SrYAgSe$_{2}$S in Cmcm, no. 63, holes; HSE06 with spin–orbit coupling; Seebeck coefficient (1e+18 cm⁻³ doping, 300 K): 475 μV/K; Seebeck coefficient (1e+19 cm⁻³ doping, 300 K): 285 μV/K; Seebeck coefficient (1e+20 cm⁻³ doping, 300 K): 131 μV/K; Seebeck coefficient (1e+21 cm⁻³ doping, 300 K): 45 μV/K
La$_{2}$Sb in I4/mmm, no. 139; r2SCAN+rVV10; calculated E$_{g}$ (with SOC): 0.00 eV; vs measured: band gap 0 eV (a metal, no gap)
LaPS in Pnma, at 600 K; DFT-r2SCAN; κ$_{L}$ ∥ a (within one 100 nm grain): 1.9 W m⁻¹ K⁻¹; single-grain lattice thermal conductivity κ$_{l}$ (b axis, 100 nm grain): 2.9 W m⁻¹ K⁻¹; intragrain lattice thermal conductivity along c for a grain size of 100 nm: 1.1 W m⁻¹ K⁻¹
GdNbO$_{4}$ in P2/c, no. 13, calculated at 300 K; DFT-r2SCAN; median mean free path of heat-carrying phonons: 30 nm; v$_{median}$ of heat-carrying phonons: 3.0 km/s; median lifetime of heat-carrying phonons: 9.5 ps